First-principles data

SiC (No. 186), Si interstitial at the Si-core 90° basal Shockley partial dislocation, 4H polytype, Burgers vector 1/3⟨1-100⟩, line along ⟨11-20⟩, glide plane (0001), core structure: glide set, with the double-period reconstruction, one defect per 12.3 Å of line by r2SCAN (remark: this method missed its lab check in Si) -> dislocation binding energy for a Fermi level 0.48 eV above the valence band maximum, positive if attractive 3.86 eV, dislocation binding energy for a Fermi level 2.4 eV above the valence band maximum, positive if attractive 5.22 eV
Si (No. 227), positive (interstitial-type) Frank partial with an N interstitial, Burgers vector 1/3⟨111⟩, line along ⟨110⟩, fault plane (111), core structure: 5/7 ring, with every atom fourfold, one defect per 15.4 Å of line by r2SCAN (remark: this method missed its lab check) -> binding energy to the dislocation in charge state 0 (positive = attractive) 2.34 eV, binding energy to the dislocation in charge state +1 (positive = attractive) 2.34 eV, binding energy to the dislocation in charge state -1 (positive = attractive) 2.15 eV
GaAs (No. 216), arsenic vacancy in the gallium core of the 90° Shockley partial, Burgers vector 1/6⟨112⟩, line along ⟨110⟩, glide plane (111), core structure: glide set, with the double-period reconstruction, one defect per 16.0 Å of line by dielectric-dependent r²SCAN hybrid on r²SCAN geometries (remark: the same calculation in r2SCAN missed its lab check in Si; includes the potential of a charged line, which depends on the cell) -> binding energy to the dislocation in charge state +1 (positive = attractive) 1.68 eV